MoOF4 adsorbed on a full inhibitor layer of (dimethylamino)trimethylsilane (bound by SiMe3(NMe2) + H* → SiC3H9* + C2H7N; 2.8 per nm²), less one molecule per cell, on non-crystalline SiO2 with 4.1 surface OH groups per square nanometer (A = 1.45 nm² per cell) was studied in optB88-vdW//r2SCAN+rVV10 (remark: not checked against measurements; one patch of a glass that a learned potential made; the slab has a lower form), where its molecular adsorption energy, E(surface + molecule) − E(surface) − E(molecule) equals -0.82 eV.

RuO4 adsorbed on a full inhibitor layer of trichloro(propyl)silane (bound by Si(nPr)Cl3 + H* → SiC3H7Cl2* + HCl; 2.6 per nm²), less one molecule per cell, on amorphous Si3N4 with 4.3 NH2 and 4.3 NH per 100 Å² of surface (A = 1.16 nm² per cell) was studied in rev-vdW-DF2//r2SCAN+rVV10 (remark: not checked against measurements; one patch of a glass that a learned potential made; the slab has a lower form), where its molecular adsorption energy, E(surface + molecule) − E(surface) − E(molecule) equals -0.41 eV.

Tetrakis(dimethylamido)hafnium adsorbed on a full inhibitor layer of benzotriazole (bound by benzotriazole → C6H5N3*; 2.0 per nm²) on clean W(110) surface (A = 1.48 nm² per cell) was studied in optB88-vdW//r2SCAN+rVV10 (remark: not checked against measurements), where its molecular adsorption energy, E(surface + molecule) − E(surface) − E(molecule) equals -1.25 eV.

Within optB88-vdW//r2SCAN+rVV10, HfCl4 adsorbed on a full inhibitor layer of trimethoxy(propyl)silane (bound by Si(nPr)(OMe)3 → SiC6H15O3* + ½ H2; 1.9 per nm²), less one molecule per cell, on clean Ru(0001) surface (A = 1.57 nm² per cell) (remark: not checked against measurements) is found to have a molecular adsorption energy, E(surface + molecule) − E(surface) − E(molecule) of -2.84 eV.

Within ωB97M-V//r2SCAN+rVV10, tricarbonyl(trimethylenemethane)ruthenium adsorbed on a full inhibitor layer of acetylacetone (enol) (bound by Hacac + OH* → C5H7O2* + H2O; 3.6 per nm²), less one molecule per cell, on amorphous Al2O3 with 7.2 OH per nm² (1.11 nm² cell) (remark: not checked against measurements; one patch of a glass that a learned potential made; the slab has a lower form) is found to have a molecular adsorption energy, E(surface + molecule) − E(surface) − E(molecule) of -0.52 eV.